Computed values

Calculations on the transition state of the gas-phase protolysis Ir(EtCp)(CO)2 + HI → IrI(CO)2 + EtCpH (singlet path; EtCpH: 1-ethylcyclopentadiene) with ωB97X-D3(BJ) yield a magnitude of the imaginary frequency of 976 cm-1 and a total Hirshfeld charge on the first reactant's atoms of 0.45 e.
Calculations on the saddle point for the gas-phase Ti(CH3)Cl3 + HCOOH → Ti(HCOO)Cl3 + CH4 protonolysis reaction (along the singlet reaction coordinate) with ωB97X-D3(BJ) yield a magnitude of the imaginary frequency of 1275 cm-1 and a total Hirshfeld charge on the first reactant's atoms of -0.05 e.
Calculations on the transition state of the gas-phase oxygen transfer Cu(hfac) + N2O → CuO(hfac) + N2 (singlet path; hfac: hexafluoroacetylacetonate) with ωB97X-D3(BJ) (remark: spin-contaminated) yield a magnitude of the imaginary frequency of 643 cm-1, a total Hirshfeld charge on the first reactant's atoms of 0.24 e and a magnitude of the net spin population on the first reactant's atoms of 0.61.
With ωB97X-D3(BJ), we obtain for the saddle point for the gas-phase Sn(CH3)2(OH)2 + H2O → Sn(CH3)(OH)3 + CH4 protonolysis reaction (along the singlet reaction coordinate) a magnitude of the imaginary frequency of 1426 cm-1 and a total Hirshfeld charge on the first reactant's atoms of 0.06 e.
Calculations on the transition state of the gas-phase ligand exchange MoH2(EtCp)2 + Al(CH3)3 → MoH(EtCp)2(CH3) + AlH(CH3)2 (along the singlet reaction coordinate) with ωB97X-D3(BJ) yield a magnitude of the imaginary frequency of 483 cm-1, a Mo-Al distance (additional bond between the two reactants) of 3.28 Å, a Mo-Al Mayer bond order (additional bond between the two reactants) of 0.15 and a total Hirshfeld charge on the first reactant's atoms of 0.45 e.
With ωB97X-D3(BJ), we obtain for the transition state of the gas-phase protolysis Rh(CH2CHCHCH2)Cp + HI → Rh(CH2CHCHCH2)I + CpH (along the singlet reaction coordinate) a magnitude of the imaginary frequency of 134 cm-1, a Rh-H distance (additional bond between the two reactants) of 2.02 Å, a Rh-H Mayer bond order (additional bond between the two reactants) of 0.14 and a total Hirshfeld charge on the first reactant's atoms of 0.55 e.
Calculations on the transition state of the gas-phase oxidative addition Ir(hfac)(CO) + CH4 → IrH(hfac)(CH3)(CO) (singlet path, step 2 of 2; hfac: hexafluoroacetylacetonate) with ωB97X-D3(BJ) yield a magnitude of the imaginary frequency of 616 cm-1 and a total Hirshfeld charge on the first reactant's atoms of -0.09 e.
With B3LYP-D4/C-PCM, we obtain for the second transition state in the aqueous cleavage of the Hf-O bond of HfF3-OSi(OH)3 (a cluster model of a silicate of Hf) by H2O2 (keeping its O-O bond) (3 further explicit waters, etchant at 1 mol/L, a path on which the metal first binds the new group; at this point: 2 H transfers) a magnitude of the imaginary frequency of 302 cm-1.
Calculations on the activated complex of the bimolecular gas-phase abstraction in which SiF4 and GeH3 react to form SiF3 and GeH3F (doublet PES) with ωB97X-D3(BJ) yield a magnitude of the imaginary frequency of 154 cm-1, a Si-Ge distance (additional bond between the two reactants) of 2.78 Å, a Si-Ge Mayer bond order (additional bond between the two reactants) of 0.43, a total Hirshfeld charge on the first reactant's atoms of -0.26 e and a net spin population on the first reactant's atoms of 0.74.
Calculations on the transition state (TS) of Pt(CH3)2(CO)2 + N2O → PtO(CH3)2(CO)2 + N2, a gas-phase oxygen transfer (along the singlet reaction coordinate) with ωB97X-D3(BJ) yield a magnitude of the imaginary frequency of 566 cm-1 and a total Hirshfeld charge on the first reactant's atoms of 0.24 e.
With ωB97X-V, we obtain for the saddle point for the gas-phase WHBr4 + BH3 → WH2Br3 + BH2Br ligand-exchange reaction (2S+1 = 2, step 2 of a 2-step path) a magnitude of the imaginary frequency of 466 cm-1, a W-B distance (additional bond between the two reactants) of 2.65 Å, a W-B Mayer bond order (additional bond between the two reactants) of 0.27, a H-B distance (additional bond between the two reactants) of 1.72 Å, a H-B Mayer bond order (additional bond between the two reactants) of 0.21 and a total Hirshfeld charge on the first reactant's atoms of 0.07 e.
With ωB97X-D3(BJ), we obtain for the transition state of the gas-phase ligand exchange Ta((CH3)3CN)(N(CH3)2)3 + BH3 → TaH((CH3)3CN)(N(CH3)2)2 + BH2N(CH3)2 (singlet channel, step 2 out of 2) a magnitude of the imaginary frequency of 98 cm-1, a Ta-B distance (additional bond between the two reactants) of 3.06 Å, a Ta-B Mayer bond order (additional bond between the two reactants) of 0.16 and a total Hirshfeld charge on the first reactant's atoms of 0.20 e.